DFT results

We ran r2SCAN+D3(BJ) on a sheet of CaTlTeI (remark: doubtful) and found that its conduction band minimum below the vacuum level is 3.5 eV. We ran optB88-vdW on a (100) film of SrInAlTe4 (about 12 Å thick (on the ordered crystal's own axes), with Se for the outermost Te) and found that its conduction band minimum below the vacuum level is 4.4 eV.